First-principles data

When Ru on the Al site (Ru_Al) in AlN (charge -2, spin 3/2, about C3v symmetry) is calculated with DD-PBE0 on HSE06 geometries, the N↑ − N↓ summed over all Al atoms is 0.24 electrons, the N↑ − N↓ summed over all N atoms is 0.50 electrons and the N↑ − N↓ summed over all Ru atoms is 2.26 electrons.